First-principles data

Neutral Se_Hf (next to 2 S and 4 Se) in a sheet of HfSSe (pure-element reservoirs, 36-atom supercell) was studied in LDA (remark: doubtful: it includes the strain energy of another functional's geometry), where its defect formation energy equals 5.28 eV.
Within r2SCAN, Ta2Sn4Pt2PSe15 (space group P3m1) (far pair) is found to have a density of states within about 0.4 eV of the Fermi energy of 0.296 states/eV per atom.